| Formula | Space group | Case | Functional | Remark | Result |
|---|---|---|---|---|---|
| H2S adsorbed on GaAs(100)-(2×2), ending in As-S pairs | - | undissociated, 0.78 molecules/nm² | RPBE-D3//r²SCAN+rVV10 | not checked against measurements | adsorption energy E_ads (negative = exothermic) -0.37 eV |
| extra Ga atom in organosilicate glass (SiCOH) with CH2 as a quarter of its bridges | - | electron chemical potential at midgap | PBEsol on r²SCAN geometries | not checked against measurements; the glass is a bond-switching model | ground-state charge state 1 e |
| a 4-atom Ta cluster on Cu(100) | - | lowest form found, unreacted with the surface | RPBE | the same calculation in r2SCAN+rVV10 missed its lab check | −E_form per atom of the adsorbed cluster, relative to isolated adatoms (positive = stable) 1.87 eV; dissociation energy for loss of one atom as an isolated adatom 2.76 eV; energy per metal atom referenced to the bulk phase of the metal 1.79 eV; mean adsorption energy per atom relative to free atoms (positive = exothermic) 5.69 eV; E_frag (2 + 2 atoms, fragments adsorbed) 3.00 eV |
| amorphous HfO2 with 6.7 OH groups/nm² | - | surface Hf atom (bonded to 6 O, and to O of the adsorbate; 3.3 Å below the adsorbate-free surface's top heavy atom) beside intact adsorbed EtOH, at a coverage of 0.84/nm² | PBEsol ΔSCF on r²SCAN+rVV10 geometries | its lab check passed, but had no case like this; one small patch, and a learned potential made the glass; less sure for a transition metal in a compound | Hf 4f7/2 binding energy shift relative to the substrate peak 0.26 eV |
| monoclinic Ga2O3 | - | C in an interstitial position, most stable configuration on the diffusion path | HSE06 | not checked against measurements | minimum principal component of the elastic dipole tensor for q = 0 (positive = expansive) 9.4 eV; P2 (q = 0), elastic dipole tensor eigenvalue with P1 ≤ P2 ≤ P3 (positive for expansion) 13.3 eV; largest principal value of the elastic dipole tensor in charge state 0 (positive for lattice expansion) 23.7 eV |
| 0.25 ML O(hcp)/Ru(0001)-(2×2) | - | N atom (bonded to 3 Si) of intact adsorbed trisilylamine, at a coverage of 0.99/nm² | PBEsol ΔSCF on r²SCAN+rVV10 geometries | its lab check passed, but had no case like this; at best metastable, as a reacted form is lower | N 1s binding energy (referenced to the Fermi level, calibrated to one measured line) 397.99 eV |
| gaseous ZnMe(NC4H8) | - | name: methyl(pyrrolidino)zinc | B2GP-PLYP-D3(BJ)//ωB97X-D3(BJ) | not checked against measurements | ionization energy without geometry relaxation 7.46 eV; first adiabatic ionization energy 7.06 eV |
| TiN(001)–monoclinic HfO2(010)–TiN(001) sandwich structure | - | N atom (bonded to 6 Ti at 2.02 to 2.16 Å; 3.4 Å from the defect's centre; 2.1 Å into the electrode from the electrode's outer plane) at interstitial H (3.1 Å into the electrode from the electrode's outer plane) in a stack | r²SCAN ΔSCF | atoms' shifts narrowly missed their lab check; one small model of the interface; the stack has a lower, rebuilt form | change in the same atom's N 1s binding energy on introducing the defect -0.04 eV |
| an O vacancy in amorphous Ga-Zn oxide (Ga:Zn = 1:2) | - | 156-atom sample no. 2 | HSE06 (relaxed in HSE06) | a learned potential made the glass; not checked against measurements; corrected for the glass's own relaxation | activation energy for long-range migration out of the deepest trap site, charge +2 1.80 eV |
| Hf5CuPb3 | P63/mcm | r2SCAN structure | r²SCAN + Boltzmann transport with a constant mean free path | not checked against measurements | Δρ⊥/ρ0 (orbital, averaged over three axes, Bλ = 100 T·nm) 3.9 %; Δρ⊥/ρ0 (orbital, averaged over three axes, Bλ = 1000 T·nm) 65 %; orbital LMR at B × MFP = 100 T nm (mean of three axes) 2.1 %; orbital LMR at B × MFP = 1000 T nm (mean of three axes) 27 % |
| amorphous InGaZnO4 with 6.9 OH groups/nm² | - | C atom (bonded to O and 2 C, and to O of the surface) of intact adsorbed hexafluoroacetylacetone (enol), at a coverage of 0.86/nm² | r²SCAN ΔSCF on r²SCAN+rVV10 geometries | its lab check passed, but had no case like this; one small patch, and a learned potential made the glass; the surface is metastable, as it has a lower form; at best metastable, as a reacted form is lower; a bond of the surface opens | carbon 1s ionisation energy referred to the adsorbate-free surface's vacuum level after calibration against a single measured line 293.52 eV |
| atomic C adsorbed on Rh(111) precovered with 6.0 N per nm² | - | 1.01 nm² cell | rev-vdW-DF2 | this method missed its lab check on clean surfaces; the layer has a lower arrangement that the search missed | energy of formation from CH4(g) and H2(g) 2.21 eV; adsorption energy penalty vs. the clean surface (positive = weaker binding) 0.81 eV |
| Si(001) with an overlayer of Si4O5N2 | - | Si dangling bond (backed by three Si, a model of the Pb1 centre) (charge +1; 1.4 Å into the Si from the interface; nearest its centre are Si at 0.0 Å, Si at 2.3 Å and Si at 2.3 Å) in a stack | PBEsol on HSE06 geometries | atoms' shifts narrowly missed their lab check; one small model of the interface | initial-state Si 2p BE shift due to the defect for the atom with the highest of 3 distinct values 3.9 Å from its center 0.49 eV; defect-induced initial-state O 1s core-level shift for one atom 4.0 Å from the defect center 0.27 eV |
| Si nitride Si-N bond cleavage by HF2⁻ (Si(NH2)F2-NH2 cluster, aqueous phase) | - | 3 additional explicit H₂O, etchant at 1 mol L⁻¹, associative reaction path | LC-ωPBE-D3(BJ)/SMD//B3LYP-D4 | this method missed its lab check | Gibbs free energy of the third intermediate (adduct) relative to the separated reactants at 25 °C -48.2 kJ mol⁻¹; free energy of the Si–N bond-breaking transition state TS4 relative to the isolated reactants at 25 °C -14.8 kJ mol⁻¹; G(product complex) − G(separated reactants) at 25 °C -95.8 kJ mol⁻¹ |
| polar orthorhombic (Pca21) ZrO2 with Ti on 12.5% of the cation sites | - | (001) film at 0% biaxial strain, one quasi-random Zr28Ti4O64 cell | r²SCAN+rVV10 | not checked against measurements | calculated band-gap energy (counting any defect levels) 3.35 eV |
| clean TiN (100) facet | - | reaction RuCp2 → C10H9Ru* + H* (by C-H scission, with the H going to the surface's N; RuCp2 = bis(cyclopentadienyl)ruthenium), surface cell area 1.16 nm² | r²SCAN+rVV10 | - | d_H-N (new bond, product state) 1.05 Å |